PBE0-D3(BJ)//ωB97X-D3(BJ) gives gaseous HfCpH2 (name: (cyclopentadienyl)dihydridohafnium) (remark: not checked against measurements) an IE_v of 6.67 eV, a first adiabatic ionization energy of 6.30 eV and a vertical first electron affinity of 0.24 eV.